Computed values

According to r2SCAN+U, Lu2NiO4 [Pnma, no. 62] has a theoretical density of 9.63 g/cc and a decomposition energy (negative if stable) of 126 meV atom⁻¹. According to HSE, HgCdO2 [R-3m, no. 166] has a computed direct gap Eg^dir of 1.93 eV. According to r2SCAN+U, NaLaFeO4 [P4/nmm, no. 129] has a theoretical density of 5.19 g/cc, a decomposition energy (negative if stable) of 92 meV atom⁻¹ and a Fermi-level density of states of 0.25 per eV per atom. According to r2SCAN+rVV10, LaIrCl [P4/nmm, no. 129] has an E_form of -1.54 eV atom⁻¹. According to r²SCAN, Hf2GeO2 [P-1] has a theoretical density of 10.70 g/cc, a decomposition energy (negative if stable) of 76 meV atom⁻¹, a cohesive energy of the solid of 6.94 eV atom⁻¹ and a Fermi-level density of states of 0.14 per eV per atom. According to r²SCAN, La2FeGe4 [Amm2, no. 38] has a shear modulus G of 44 GPa and a Young's modulus of 110 GPa. At the r²SCAN level, NbMo4N3 [C2/m, no. 12] shows a V/N of 11.8 A^3/atom. At the r2SCAN+U level, VB2O4 [Pccn, no. 56] shows a magnetic moment of 0.00 Bohr magnetons per atom. At the r²SCAN level, Y3HfN4 [Cmmm, no. 65] shows a theoretical density of 7.60 g/cc, a decomposition energy (negative if stable) of 10 meV atom⁻¹, a cohesive energy of the solid of 6.70 eV atom⁻¹ and a Fermi-level density of states of 0.14 per eV per atom. At the r2SCAN+rVV10 level, SnIrS4 [P2/m] shows a computed direct gap Eg^dir of 0.51 eV. At the r2SCAN+rVV10 level, MnP-type MoAs [Pnma, no. 62] shows an E_form of -0.29 eV atom⁻¹. At the r²SCAN level, inverse Heusler Mn2CoSi [F-43m] shows an E_form of -0.32 eV atom⁻¹. According to r²SCAN, NiInGe [I41/acd] has a magnetic moment of 0.00 Bohr magnetons per atom. According to r2SCAN+rVV10, Ti2Ni4P3 [P21/m] has a theoretical density of 6.56 g/cc, a decomposition energy (negative if stable) of 17 meV atom⁻¹, a cohesive energy of the solid of 5.39 eV atom⁻¹ and a Fermi-level density of states of 0.56 per eV per atom. At the r2SCAN+rVV10 level, BaMgSe2(0 0 1) surface [Pnma, no. 62] shows a surface energy γ of 0.64 J/m². At the r²SCAN level, Ti5Mn7Sn4 [P-43m, no. 215] shows a maximum local moment m_max of 3.54 μ_B, a magnetization of 0.71 T and an absolute spin polarisation at the Fermi level of 24 %. At the r2SCAN+U level, Fe5O7 [Cm] shows an E_form of -1.54 eV atom⁻¹. According to PBEsol+DMFT at 600 K with a fixed double counting, Fe5GeSi4 [P212121, no. 19] (double counting: fixed, bands: pbesol, kelvin: 600) has a smaller of the magnetic-ion shares of the valence and conduction band edge states in DMFT, taken as 0 when no gap exists or a wide band sets it of 0.00 %. According to the RPA on formation and cohesion (on r2SCAN's orbitals), BeB10CAs2 [Cm, no. 8] has a formation energy E_f at the RPA level of -0.07 eV atom⁻¹ and a RPA atomization energy per atom of 5.21 eV atom⁻¹. According to r2SCAN+rVV10, CdTe [R-3, no. 148] has an E_form of -0.41 eV atom⁻¹. Experimentally, CdTe (F-43m) has a formation enthalpy of -92.5 kJ/mol (single crystal, 298 K). According to r²SCAN, FeScGaAlN4 [P3m1] (remark: the magnetic order is undecided) has a maximum local moment m_max of 3.25 μ_B, a magnetization of 0.00 T and an absolute spin polarisation at the Fermi level of 0.00 %. According to r²SCAN, Ba4Tc3O12 [R-3m] (remark: the magnetic order is undecided) has a magnetic moment of 0.00 Bohr magnetons per atom. According to r2SCAN+U, Ni2MnTiO6(11-20) surface [R3, no. 146] (remark: may be polar) has a surface energy γ of 1.55 J/m². At the the RPA on formation and cohesion (on r2SCAN's orbitals) level, La2GaP [Cmcm, no. 63] shows a formation energy E_f at the RPA level of -1.14 eV atom⁻¹.